DFT results

chalcopyrite cadmium germanium phosphide (#122), +1% (001) biaxial strain by DFT-PBEsol → energy relative to the unstrained cell 1.311 meV/atom, mean in-plane stress, positive in tension 0.938 GPa
ordered MgAl0.5Ga1.5O4 (#166), +3% shear deformation between [11-20] and [1-100] by DFT-r2SCAN → energy relative to the unstrained cell 2.911 meV/atom, shear stress 3.068 GPa
A15 PtV3, -1.5% axial strain in the [110] direction by CHGNet 0.3.0 (machine-learned potential) → energy relative to the unstrained cell 0.080 meV/atom, uniaxial stress, positive in tension -0.124 GPa
ordered Cd0.6Zn0.4S0.8Se0.2 (#160), -0.5% axial strain in the [11-20] direction by BEEF-vdW → energy relative to the unstrained cell 0.149 meV/atom, uniaxial stress, positive in tension -0.268 GPa
B3 zinc oxide, +3% axial strain in the [001] direction by TM → energy relative to the unstrained cell 1.595 meV/atom, uniaxial stress, positive in tension 1.660 GPa
AsGeSe (#52), +2.25% axial strain in the [010] direction by rVV10 → energy relative to the unstrained cell 1.913 meV/atom, uniaxial stress, positive in tension 1.031 GPa
ordered Si0.5Ge0.25Sn0.25 (#8), -1% axial strain in the [010] direction by PET-OMAD-S (machine-learned potential) → energy relative to the unstrained cell 0.692 meV/atom, uniaxial stress, positive in tension -0.888 GPa
MnP-type nickel monosilicide, +2% (100) biaxial strain by DFT-r2SCAN (remark: doubtful) → energy relative to the unstrained cell 8.658 meV/atom